Calculated properties

According to r²SCAN+rVV10, the band of the Si-O stretch of OH bonded to Si (mixed with the bend of OH bonded to Si; motion of the slab's own bonds; the higher in wavenumber of 2 such; 5 modes per cell) at the reacting site after the step O-MoOCl3* + H → O-MoOCl2* + HCl (earlier: MoOCl4 binds at O-H and loses Cl as HCl) on (101)-oriented alpha-cristobalite SiO<sub>2</sub> with 4.9 Q3 Si-OH surface sites per nm² (cell area 1.6 nm²) (remark: such values missed their lab check in r2SCAN+rVV10; the product may have lower forms) has a lowest harmonic normal-mode frequency within the band of 952 cm⁻¹ and an upper end of the band's harmonic frequency range of 976 cm⁻¹.